First-principles data

Within LAK, YNiGe3 [No. 65] (after r2SCAN structural relaxation, unit cell with a < c < b) is found to have a Fermi velocity averaged over the Fermi surface of 7.58 ×10⁵ m/s. La7Pt3 [No. 186] (r²SCAN geometry) was studied in LAK, where its Fermi velocity averaged over the Fermi surface equals 2.16 ×10⁵ m/s. Within LAK, antiperovskite Y3SnC (r²SCAN geometry) is found to have a Fermi velocity averaged over the Fermi surface of 4.55 ×10⁵ m/s. rock-salt LaSb (r²SCAN geometry) was studied in HSE06 (remark: without dispersion, so weakly bound layers or chains may lie too far apart; its Fermi surface is small, so slight doping could change this greatly), where its Fermi velocity averaged over the Fermi surface equals 5.26 ×10⁵ m/s. Hf6PtAl2 [No. 189] (r²SCAN geometry) was studied in r2SCAN + spin-orbit coupling, where its Fermi velocity averaged over the Fermi surface equals 4.27 ×10⁵ m/s. LaIrIn2 [No. 63] (after r2SCAN structural relaxation, unit cell with a < c < b) was studied in r2SCAN, where its Fermi velocity averaged over the Fermi surface equals 5.52 ×10⁵ m/s. La10Si8O3 [No. 191] (r²SCAN geometry) was studied in HSE06, where its Fermi velocity averaged over the Fermi surface equals 3.40 ×10⁵ m/s. Within HSE06, TlCu4S3 [No. 123] (r²SCAN geometry) is found to have a Fermi velocity averaged over the Fermi surface of 3.80 ×10⁵ m/s.